Simulation summary

Calculations on the complex formed by a Ca dopant on an Al site and a Sc dopant on an Al site in wurtzite AlN (space group P6<sub>3</sub>mc, No. 186) (charge +1, spin 1, about Cs symmetry, nucleus: Ca with 5 N at 2.18 to 2.75 Å, part of the defect, 2.22 Å from the atom with the most spin) with DD-PBE0 on HSE06 geometries (remark: the isotropic part lacks core polarization) yield an isotropic ⁴³Ca hyperfine coupling a of -24.4 MHz and an anisotropic ⁴³Ca hyperfine constant b (A∥ = a + 2b) of -3.62 MHz.
With HSE06, we obtain for the complex formed by a Ca dopant on a Hf site and a Nb dopant on a Hf site in baddeleyite-type HfO<sub>2</sub> (charge -2, spin 1/2, about C1 symmetry, nucleus: Ca with 7 O at 2.21 to 2.41 Å, part of the defect, 3.26 Å from the atom with the most spin) (remark: the isotropic part lacks core polarization) an isotropic ⁴³Ca hyperfine coupling a of -0.51 MHz and an anisotropic ⁴³Ca hyperfine constant b (A∥ = a + 2b) of -0.15 MHz.
With PBEsol on HSE06 geometries, we obtain for the complex formed by a Ca dopant on an Al site and a Si dopant on an Al site in alpha-Al<sub>2</sub>O<sub>3</sub> (charge +1, spin 1/2, about C1 symmetry, nucleus: Ca with 6 O at 2.06 to 2.36 Å, part of the defect, 4.07 Å from the atom with the most spin) (remark: the isotropic part lacks core polarization) an isotropic ⁴³Ca hyperfine coupling a of -5.47 MHz and an anisotropic ⁴³Ca hyperfine constant b (A∥ = a + 2b) of -4.07 MHz.